DFT results

Calculations on the reaction O-H* + Mo(NtBu)2(NMe2)2 → O-Mo(NtBu)2(NMe2)* + HNMe2 (Mo(NtBu)2(NMe2)2 = bis(tert-butylimido)bis(dimethylamido)molybdenum) on model SiOCH: methylated a-SiO2, 2.8 Si-CH3 nm⁻², 1.4 OH nm⁻² (lateral cell area: 1.45 nm²) with HSE06-D3(BJ)//r2SCAN+rVV10 (remark: r2SCAN+rVV10 missed its lab check on barriers; one patch of a glass that a learned potential made; the slab may have a lower form) yield an activation barrier (from the adsorbed state) of 0.22 eV and a transition-state energy (relative to the separated reactants) of -0.93 eV.

Calculations on a surface Zn atom (bonded to 4 O; 1.4 Å below the adsorbate-free surface's top heavy atom) beside reacted SiH2I2 (split into H2ISi (on O) and I (on Zn)) on pristine surface of amorphous InGaZnO4 (adsorbate coverage of 0.86 per nm²) with PBEsol ΔSCF on r2SCAN+rVV10 geometries (remark: its lab check passed, but had no case like this; one small patch, and a learned potential made the glass; other products may be lower) yield a core-level Zn 2p3/2 binding-energy shift (relative to the substrate's own line) of 0.19 eV.